{"formula": "LiInTeSe", "sg": "Cc", "xc": "HSE06 hybrid DFT", "calculated direct gap E_g^dir [eV]": 2.26, "calculated band gap with SOC [eV]": 2.10}
{"formula": "TaW7(110) surface", "sg": "Im-3m, no. 229", "xc": "RPBE", "RPBE ΔE_ads(*O) [eV]": -1.691}
{"formula": "PtAs", "sg": "P63/mmc", "xc": "r2SCAN meta-GGA", "elastic shear modulus [GPa]": 23, "Young's modulus E [GPa]": 65}
{"formula": "Ba7Sr8MgO16", "sg": "C2/m, no. 12", "case": "spin-unpolarized", "xc": "r2SCAN0", "formation enthalpy [eV/atom]": -2.78}